First-principles data

Task: estimate the PBEsol result for F6 W1 Y1 (Fm-3m, #225) ((001) biaxial strain, ε = +1%).
Answer: volume 18.6 A^3/atom

Q: What does HSE06 give for AgCu2Bi4 (R-3m)?
A: The volume is 24.7 A^3/atom.

Q: What does PET-OMAD-S (machine-learned potential) give for Ba4Co4SiGe3 (I4mm)?
A: The volume is 26.2 A^3/atom.

Task: estimate the MEAM (force field) result for Fe3Pd5 (P4/mmm).
Answer: volume 13.9 A^3/atom

Task: estimate the PET-OMAD-S (machine-learned potential) result for Ge5Si7C4 (Pm) (at 5 GPa).
Answer: volume 14.8 A^3/atom

Task: estimate the r²SCAN0 result for RbKCu2H4 (F-43m).
Answer: volume 14.2 A^3/atom

Task: estimate the r2SCAN result for S1 Se1 Ti1 (C2, #5) (C2 atomic arrangement).
Answer: volume 27.6 A^3/atom

Q: What does PBEsol give for Pb5SnS5Se (Pm)?
A: The volume is 25.7 A^3/atom.

Q: What does HSE06 give for O2 Si1 V1 (R-3m, #166)?
A: The volume is 9.4 A^3/atom.

Task: estimate the PET-OMAD-S (machine-learned potential) result for Cd3 S2 Se1 (C2/c, #15).
Answer: volume 20.6 A^3/atom

Task: estimate the PET-MAD-S 1.6+D3(BJ) (machine-learned potential) result for ordered In0.25Al0.75S (P63mc, #186).
Answer: volume 22.7 A^3/atom

Task: estimate the PET-OMat-S (machine-learned potential) result for Al2 Cu1 Rh1 (P4/mmm, #123).
Answer: volume 13.4 A^3/atom

Task: estimate the PBEsol result for Co1 Fe4 Pt3 (C2/m, #12).
Answer: volume 12.9 A^3/atom

Q: What does HSE03 give for Ca3 Pt4 Sc1 (P4/mmm, #123)?
A: The volume is 20.3 A^3/atom.

Task: estimate the PBEsol result for NaLu2NbO6 (R3) (R3 order with 25% unlike pairs).
Answer: volume 12.8 A^3/atom

Q: What does PBEsol give for Nb6 V1 (R-3, #148) ((0001) biaxial strain, ε = +0.75%)?
A: The volume is 16.9 A^3/atom.

Q: What does PET-OMat-S (machine-learned potential) give for Br1 Cl5 Rb2 Ti1 (I4mm, #107) (+2.25% [110] uniaxial strain)?
A: The volume is 31.1 A^3/atom.

Task: estimate the LDA result for epsilon-iron monosilicide (P213, #198).
Answer: volume 10.5 A^3/atom

Task: estimate the HISS result for Mo5 Nb2 (C2/m, #12) ((001) biaxial strain, ε = -1.5%).
Answer: volume 15.7 A^3/atom

Task: estimate the r2SCAN result for Ge1 Mg1 Se3 Zn1 (P3m1, #156) (pressure: 1 GPa).
Answer: volume 20.3 A^3/atom

Task: estimate the PET-OMat-S (machine-learned potential) result for zincblende Si0.5Sn0.5 ((111) biaxial strain, ε = +0.75%).
Answer: volume 28.3 A^3/atom

Q: What does PBEsol give for Ba2 Cu3 O5 (Cmmm, #65)?
A: The volume is 14.6 A^3/atom.

Q: What does rSCAN give for Al6 Ga1 N8 Sc1 (P3m1, #156) (+3.6% [0001] uniaxial strain)?
A: The volume is 11.2 A^3/atom.

Q: What does WC give for TiVN2 (C2/m) (-0.75% uniaxial strain along [001])?
A: The volume is 9.0 A^3/atom.

Q: What does PBEsol give for Ag1 Al1 Mo3 Ru3 (Pmm2, #25)?
A: The volume is 14.7 A^3/atom.

Task: estimate the r2SCAN result for Au3 Ti2 (Cmcm, #63).
Answer: volume 16.9 A^3/atom

Q: What does SevenNet-l3i5 (machine-learned potential) give for CsAcTe2 (P63/mmc)?
A: The volume is 46.8 A^3/atom.

Q: What does TM give for Al1 Cr2 Mn3 (P4/mmm, #123) ((100) biaxial strain, ε = +1.5%)?
A: The volume is 11.4 A^3/atom.

Q: What does SCAN+rVV10 give for Al1 La1 Pd1 (P-6m2, #187)?
A: The volume is 23.1 A^3/atom.

Task: estimate the PBEsol result for Ta3Co7FeAl (P3m1).
Answer: volume 12.0 A^3/atom

Q: What does PET-MAD-S 1.6 (machine-learned potential) give for As1 In6 P5 (P31m, #157)?
A: The volume is 26.2 A^3/atom.

Q: What does HSE06 give for Ba3 Mn2 O3 S4 (P63, #173)?
A: The volume is 22.3 A^3/atom.